Calculated properties

monoclinic InAsSb2Se2Te4 in Pm by r2SCAN+D3(BJ) (remark: without LO-TO splitting) → highest-frequency Γ mode without LO–TO splitting 193 1/cm